r2SCAN gives MgH2Se2O8 [P2_1/c] a hydrostatic pressure coefficient of the energy gap of 46.2 meV/GPa, a computed hydrostatic deformation potential of the gap (dE_g/dlnV) of -1.37 eV, a computed rate of change of the minimum vertical gap with the natural logarithm of volume of -1.37 eV and a B of 29.6 GPa. r2SCAN+U predicts that spinel CoRh2O4 has a hydrostatic pressure coefficient of the energy gap of 4.4 meV/GPa, a computed hydrostatic deformation potential of the gap (dE_g/dlnV) of -0.88 eV, a computed rate of change of the minimum vertical gap with the natural logarithm of volume of -1.03 eV, a d ln μ/d ln V of the magnetic moment μ of 0.11 and a B of 201 GPa. In the lab, SnF2 (monoclinic, C2/c) shows a bulk modulus of 17.19 GPa (single crystal, 293 K, adiabatic, Hill average of single-crystal constants, ultrasonic pulse). r2SCAN+rVV10 predicts that SnF2 [Cc] has a hydrostatic pressure coefficient of the energy gap of 25.4 meV/GPa, a computed hydrostatic deformation potential of the gap (dE_g/dlnV) of -0.41 eV, a computed rate of change of the minimum vertical gap with the natural logarithm of volume of -1.71 eV and a B of 16.0 GPa. r2SCAN+rVV10 gives C16H13N3S [P-1] a hydrostatic pressure coefficient of the energy gap of -70.6 meV/GPa, a computed hydrostatic deformation potential of the gap (dE_g/dlnV) of 0.82 eV, a computed rate of change of the minimum vertical gap with the natural logarithm of volume of 0.99 eV and a B of 11.6 GPa. r2SCAN+U+rVV10 gives MgMn2Br6 [C2/m] a hydrostatic pressure coefficient of the energy gap of -72.1 meV/GPa, a computed hydrostatic deformation potential of the gap (dE_g/dlnV) of 1.39 eV, a computed rate of change of the minimum vertical gap with the natural logarithm of volume of 1.29 eV, a d ln μ/d ln V of the magnetic moment μ of 0.01 and a B of 19.2 GPa. r2SCAN+rVV10 gives LaGaSe3 [C2/m] a hydrostatic pressure coefficient of the energy gap of -30.7 meV/GPa, a computed hydrostatic deformation potential of the gap (dE_g/dlnV) of 1.62 eV, a computed rate of change of the minimum vertical gap with the natural logarithm of volume of 1.89 eV and a B of 52.7 GPa. r2SCAN+rVV10 predicts that Fr6SnCl8 [R-3] has a hydrostatic pressure coefficient of the energy gap of -9.0 meV/GPa, a computed hydrostatic deformation potential of the gap (dE_g/dlnV) of 0.15 eV, a computed rate of change of the minimum vertical gap with the natural logarithm of volume of 0.17 eV and a B of 17.0 GPa. r2SCAN+rVV10 gives RbTbCdTe3 [Cmcm] (remark: 4f levels left out) a hydrostatic pressure coefficient of the energy gap of -103 meV/GPa, a computed hydrostatic deformation potential of the gap (dE_g/dlnV) of 2.18 eV, a computed rate of change of the minimum vertical gap with the natural logarithm of volume of 0.93 eV and a B of 21.1 GPa. r2SCAN gives Ca2Cu3O5 [Immm] a hydrostatic pressure coefficient of the energy gap of 2.9 meV/GPa, a computed hydrostatic deformation potential of the gap (dE_g/dlnV) of -0.38 eV, a computed rate of change of the minimum vertical gap with the natural logarithm of volume of -0.32 eV, a d ln μ/d ln V of the magnetic moment μ of 0.15 and a B of 133 GPa. r2SCAN gives Bi2GeO5 [Cm] a hydrostatic pressure coefficient of the energy gap of 47.3 meV/GPa, a computed hydrostatic deformation potential of the gap (dE_g/dlnV) of -1.70 eV, a computed rate of change of the minimum vertical gap with the natural logarithm of volume of 0.56 eV and a B of 35.9 GPa. r2SCAN predicts that CoP2 [P2_1/c] has a hydrostatic pressure coefficient of the energy gap of 4.0 meV/GPa, a computed hydrostatic deformation potential of the gap (dE_g/dlnV) of -0.70 eV, a computed rate of change of the minimum vertical gap with the natural logarithm of volume of -0.21 eV and a B of 174 GPa. r2SCAN predicts that Ag3TeF7 [Cmc2_1] has a hydrostatic pressure coefficient of the energy gap of -69.2 meV/GPa, a computed hydrostatic deformation potential of the gap (dE_g/dlnV) of 1.73 eV and a B of 25.0 GPa.